Computed values

We ran HSE06 on a nearest-neighbor Ge_Al–Mg_Al pair in wurtzite aluminum nitride (P6_3mc, no. 186) (charge +1, spin 1/2, about Cs symmetry, nucleus: Al with 4 N at 1.87 to 1.91 Å, 1.91 Å from the atom with the most spin, mean of 2 alike) and found that its quadrupole coupling constant CQ(²⁷Al) is 5.88 MHz, its nuclear quadrupole coupling asymmetry η is 0.43, its integrated spin magnetization in the atom's Voronoi volume is -0.004 electrons, its atomic s spin population ρs (PAW sphere) is -0.003 electrons, its p-projected spin magnetization within the atom's PAW sphere is -0.005 electrons and its d-orbital spin population in the atom's PAW sphere is 0.004 electrons.